First-principles data

Task: estimate the r2SCAN+rVV10 result for monoclinic (P21/c) HfO2 with Y on 6.25% of the cation sites and F on 3.12% of the anion sites (stress-free, one quasi-random Hf30Y2O62F2 cell).
Answer: lattice angle β 99.2 degrees and volume per cation site 34.70 Å³

Task: estimate the harmonic transition-state theory on RPBE//rev-vdW-DF2 result for the reaction SiF* + H* → HF* + Si* on Mo/Si-terminated tetragonal MoSi2(110) (remark: a lower path, on which other bonds change too, may exist).
Answer: log10 of the forward rate coefficient in s⁻¹ per surface site at 200 °C, for unit coverages of the reactants -8.2, log10 of the forward rate coefficient in s⁻¹ per surface site at 300 °C, for unit coverages of the reactants -4.5, log10 of the forward rate coefficient in s⁻¹ per surface site at 400 °C, for unit coverages of the reactants -1.9 and common logarithm of the rate constant of the back reaction in s⁻¹ per site, at 300 °C and unit coverages 5.1

Task: estimate the a collision-limit estimate on ωB97M-V//PBE0-D3(BJ) with Lindemann falloff result for the gas-phase reaction CH2F2 → CH2F + F (remark: not checked against measurements).
Answer: upper bound on the rate constant as log10(k/s⁻¹), 300 °C, 100 Pa N2 -30.9

Q: What does LAK on r2SCAN geometries give for an O atom (bonded to 1 In and 2 Ga; to 1 In and 3 Ga without the defect; 3.11 Å from the defect) at interstitial H (charge +1; as a hydroxyl; nearest metals In at 2.4 Å, In at 2.6 Å, Ga at 2.7 Å, In at 3.1 Å and In at 3.3 Å) in non-crystalline In–Ga–Zn oxide with [In]:[Ga]:[Zn] = 2:2:1 (remark: such values missed their lab check; a learned potential made the glass; includes a lasting rearrangement of the glass)?
A: The oxygen-17 quadrupolar coupling C_Q is 4.05 MHz.

Q: What does optB88-vdW//r2SCAN+rVV10 give for (dimethylamino)trimethylsilane adsorbed on Ir(111) (clean surface) (surface cell area 1.02 nm²) (remark: not checked against measurements)?
A: The E_ads of the molecule (negative = bound) is -1.17 eV.

Task: estimate the ωB97M-V//r2SCAN+rVV10 result for MeOH adsorbed on amorphous InGaZnO4 with 6.9 OH per nm² (coverage 0.86 per nm², reacted: split into CH3O (on Ga) and H (on O), 1 O-H bond opened) (remark: not checked against measurements; one small patch, and a learned potential made the glass; the surface is metastable, as it has a lower form; other products may be lower).
Answer: reactive adsorption energy from the gas (negative if exothermic) -1.23 eV

Task: estimate the HSE06 result for wurtzite Al0.67Sc0.33N co-doped with Mg (2.08% of cation sites) and Ti (2.08% of cation sites) (stress-free, Al30Sc16TiMgN48 SQS supercell, one configuration) (remark: the same calculation in r2SCAN+rVV10 missed its lab check).
Answer: in-plane optical dielectric constant (perpendicular to c) 4.80 and out-of-plane optical dielectric constant (parallel to c) 5.05

Q: What does r2SCAN on r2SCAN+rVV10 geometries give for intact adsorbed MgCp2 on bare Rh(111) slab (at a coverage of 1.01/nm²) (remark: partly dissociated, with a bond stretched by over 18%; at best metastable, as a reacted form is lower)?
A: The electron work function (EWF) with adsorbate is 3.83 eV.

Q: What does r2SCAN+rVV10 give for SiCl4 adsorbed on bare TiN(100) (coverage 0.86 per nm², intact) (remark: at best metastable, as a reacted form is lower in r2SCAN+rVV10)?
A: The q_ads (Bader, net) is -0.15 e and the change in work function on adsorption (ΔΦ) is 0.86 eV.

Q: What does r2SCAN on r2SCAN+rVV10 geometries give for an O atom (in ClMoO2; bonded to Mo, and to La of the surface; accepting an H bond from O) of the adsorbed product of the step O-H* + MoO2Cl2 → O-MoO2Cl* + HCl on hydroxylated hexagonal La2O3(0001), with 10.0 OH per nm² (coverage 0.83 per nm²) (remark: one of several forms of this termination; the surface is metastable, as it has a lower form; the product may have lower forms; a little less sure, as it converged slowly)?
A: The Q_Bader of O (final state, incl. core-hole charge) is -0.64 e and the Bader electron gain ΔN of the adsorbate in response to core ionization (overestimates the transferred charge) is 0.38.

Q: What does DD-r2SCAN + one-dimensional multiphonon theory with HSE06 coupling give for the Ti_i defect in β-Si3N4 (μ_tot(q = 0) = 2 μB, μ_tot(q = -1) = 1 μB, q = 0 in a metastable atomic configuration) (remark: one charge is never the lowest (negative U); depends on where the coupling is taken; such values missed their lab check badly, and real capture can be far faster)?
A: The σ_n(T = 300 K) for direct multiphonon capture of an electron at a defect of charge 0 is 5.2e-22 cm².

Task: estimate the RPBE on r2SCAN geometries result for Ag_i in amorphous Ru37Ta37N26 (initially placed in the largest voids and relaxed, averaged over sites) (remark: not checked against measurements; a learned potential made the glass).
Answer: formation energy with μ_Ag = E(bulk Ag) 2.33 eV

Task: estimate the r2SCAN+rVV10 result for a substrate-free HfO2 film 8 cation layers thick, cut parallel to the (112) plane of the tetragonal P42/nmc crystal (planes indexed using lattice constants 3.6, 3.6, 5.2 Å, after adsorption of 3 H2O on each face of the 36 Å² cell) (remark: not checked against measurements; it may have no barrier to the lower form; only metastable).
Answer: eff. coordination no., cation layer 1 from the surface, avg. of both faces 5.8, eff. coordination no., cation layer 2 from the surface, avg. of both faces 6.4, eff. coordination no., cation layer 3 from the surface, avg. of both faces 6.5 and eff. coordination no., cation layer 4 from the surface, avg. of both faces 6.2

Task: estimate the a collision-limit estimate on r2SCAN-D4//PBE0-D3(BJ) result for the gas-phase reaction Mo(CO)5(PMe3) → Mo(CO)4(PMe3) + CO (remark: not checked against measurements).
Answer: log10 k_∞ (s⁻¹), upper bound, 200 °C -2.0, log10 k_∞ (s⁻¹), upper bound, 300 °C 1.4 and log10 k_∞ (s⁻¹), upper bound, 400 °C 3.8

Q: What does HSE06 give for the O-site N dopant in amorphous InGaZnO (In/Ga/Zn = 1/2/1) (at an O site with original bond lengths of 1.87 and 1.91 Å (Zn–O) and 1.99 Å (In–O)) (remark: a learned potential made the glass; not checked against measurements, and a related check on crystals missed; a single hole may be bound too weakly; one site in one model; includes a lasting rearrangement of the glass)?
A: The defect correlation energy U_eff is 0.25 eV.

Q: What does PBEsol give for D019 SnNi3 (remark: not checked against measurements)?
A: The total EPC strength λ is 0.148, the λ_tr (∥ a) is 0.156, the λ_tr,c is 0.155 and the ω_log is 18.1 meV.

Q: What does CCSD(T)//ωB97X-D3(BJ) give for Cl⁻ formation from gaseous ScFCl2 by electron-induced ion-pair dissociation, leaving ScFCl⁺ (remark: not checked against measurements)?
A: The thermochemical threshold at 0 K is 8.86 eV.

Task: estimate the B2GP-PLYP-D3(BJ)//ωB97X-D3(BJ) result for the ZnCl(CO) + Cl channel of gas-phase ZnCl2(CO) dissociation (remark: not checked against measurements; a ligand is only loosely held, with no true bond).
Answer: 0 K bond dissociation energy 4.41 eV

Task: estimate the rev-vdW-DF2 result for the band of the wag of SiH2 bonded to two Ge (one mode per cell) at the reacting site after the step SiH2(g) → SiH2* (at neighbouring atoms of two dimers in one row (bare Ge and bare Ge)) on bare Si(001)-2×1 (2.4 nm² surface cell) (remark: the product may have lower forms).
Answer: harmonic frequency ω 602 1/cm

Task: estimate the ωB97M-V//ωB97X-D3(BJ) result for gaseous MoOCl(NEt2) (name: chloro(diethylamido)oxomolybdenum) (remark: a ground state's spin is unsure).
Answer: spin multiplicity of the ground state 3

Task: estimate the r2SCAN result for polar orthorhombic (Pca21) Hf0.75Zr0.25O2 with Ga on 6.25% of the cation sites and compensating vacancies on 1.56% of the O sites (stress-free, one quasi-random Hf23Zr7Ga2O63 cell) (remark: not checked against measurements).
Answer: average high-frequency dielectric constant ε_∞ 4.72

Task: estimate the LAK on r2SCAN geometries result for an O atom (bonded to 1 Ga and 2 Zn; 3.40 Å from the defect) at an O vacancy holding one H (charge -1; as H on metal; the missing O was bonded to 3 Ga; nearest metals Ga at 1.4 Å, Ga at 1.6 Å, Ga at 2.2 Å, Ga at 3.4 Å and Zn at 3.4 Å) in amorphous gallium zinc oxide with an atomic Ga:Zn ratio of 2:1 (remark: such values missed their lab check; a learned potential made the glass; metals trap two of the electrons, and in HSE06 such forms are almost never as stable as charge +1).
Answer: oxygen-17 quadrupolar coupling C_Q -3.72 MHz

Task: estimate the HSE06 on r2SCAN geometries result for an O atom (bonded to 2 In and 1 Ga; 3.53 Å from the defect) at interstitial H (charge +1; as a hydroxyl; nearest metals Ga at 2.7 Å, In at 2.8 Å, In at 2.8 Å, In at 2.8 Å and Zn at 2.9 Å) in non-crystalline In–Ga–Zn oxide with [In]:[Ga]:[Zn] = 3:1:2 (remark: such values missed their lab check; a learned potential made the glass; includes a lasting rearrangement of the glass).
Answer: oxygen-17 quadrupolar coupling C_Q 4.56 MHz

Task: estimate the DD-PBE0 on HSE06 geometries result for Ag on Si's site in alpha-quartz SiO2 (space group P3221) (charge -2, spin 1/2, about C2 symmetry, nucleus: O with 1 Si at 1.56 Å and 1 Ag at 1.99 Å, 1.99 Å from the atom with the most spin, mean of 2 alike) (remark: the sign means little, as η is near 1).
Answer: nuclear quadrupole coupling constant of ¹⁷O -3.43 MHz

Q: What does PBE0-D3(BJ) give for gaseous BMe2(NC4H8) (NC4H8: pyrrolidino)?
A: The R(B-C), central atom-ligand is 1.581 Å, the R(B-N), central atom-ligand is 1.399 Å, the IAO partial charge of the central B atom is 0.33 e and the net atomic charge of the central boron atom by Bader partitioning is 2.05 e.

Q: What does r2SCAN+rVV10 give for the perovskite phase of NaTaO3 ((001)-oriented film under +3% biaxial strain, space group Cc) (remark: not checked against measurements)?
A: The average Na bond length is 2.613 Å, the minimum first-shell bond length R_min of Na is 2.442 Å, the ECoN(Na) is 8.4, the maximum Na displacement from the ideal position is 0.20 Å, the average Ta bond length is 1.980 Å and the minimum first-shell bond length R_min of Ta is 1.922 Å.

Task: estimate the r2SCAN molecular dynamics result for a recoiling Ge atom in Ge (space group Fd-3m, No. 227) (single 17.2 eV recoil along [-1 -0.52 -0.09] in a 144-atom cell at 0 K, 4-fold Ge coordination, launched 43° from the vector to a bonded neighbour, initial line of flight passing 1.2 Å from the Ge atom 3.8 Å ahead).
Answer: E_pot(t = 62.21 fs) − E_pot(perfect crystal) 10.76 eV, E_pot(t = 87.85 fs) − E_pot(perfect crystal) 10.14 eV, E_pot(t = 131.15 fs) − E_pot(perfect crystal) 13.78 eV, E_pot(t = 198.65 fs) − E_pot(perfect crystal) 14.27 eV, E_pot(t = 301.12 fs) − E_pot(perfect crystal) 11.79 eV and E_pot(t = 447.12 fs) − E_pot(perfect crystal) 11.49 eV

Q: What does rev-vdW-DF2 give for *Ru(C2H4) → *Ru + *C2H4 on Ru(10-11) (remark: this method missed its lab check; DFT didn't follow the whole path)?
A: The E_a from the adsorbed reactant is 0.36 eV.

Q: What does detailed balance with unit sticking on optB88-vdW//rev-vdW-DF2 give for cyclo[CH(SiI3)CHCHCHCH] adsorbed on Si-terminated C49-TiSi2(021) (axes a < c < b) (remark: the same calculation in rev-vdW-DF2 missed its lab check on binding energies)?
A: The log10 of the rate constant for desorption in s⁻¹ at 200 °C is 5.3, the log10 of the rate constant for desorption in s⁻¹ at 300 °C is 7.8 and the log10 of the rate constant for desorption in s⁻¹ at 400 °C is 9.6.

Task: estimate the B2GP-PLYP-D3(BJ)//ωB97X-D3(BJ) result for the process RuBr3(g) + e⁻ → RuBr2(g) + Br⁺(g) + 2e⁻ (remark: not checked against measurements).
Answer: thermochemical threshold at 0 K 13.77 eV

Task: estimate the r2SCAN-D4//PBE0-D3(BJ) result for the gas-phase reaction Ga(NMe2) → Ga + NMe2 (remark: not checked against measurements).
Answer: bond dissociation enthalpy at 298 K 290.0 kJ/mol

Q: What does r2SCAN-D4//PBE0-D3(BJ) give for the gas-phase reaction SiEt4 + H2S → SiEt3(SH) + C2H6 (remark: not checked against measurements; the barrier from the reactants' complex may be much higher)?
A: The one-step enthalpic barrier at 298 K, measured from the isolated reactants is 189.3 kJ/mol.